DFT results

Compound & Symmetry & Functional & Result \\
\hline
CdZn4STe4 & I-4 & hybrid DFT (HSE06) & calculated minimum direct energy gap 2.088 eV \\
Nb2WTiC4 & Cm & PET-OMat-S (machine-learned potential) & K$_{0}$ 267 GPa \\